First-principles data

SrAgBi(001) in P4/nmm, no. 129, 7.5 Å film by r²SCAN => valence band maximum below the vacuum level 2.37 eV
BaFeRhAs2(100) in I-4m2, no. 119, 4.0 Å film by HSE06 (remark: doubtful) => DOS within ~0.2 eV of EF 0.168 states/eV per atom, DOS spin polarization near EF -7.09 %
ZrSnS4 in Pmc21, no. 26, isolated sheet, 2 layers by HSE06+D3 => computed lowest direct bandgap 1.814 eV
SrAu2ZnSn in I-4m2, (100) surface, 8.8 Å film by HSE06 => E_vac − EF 3.81 eV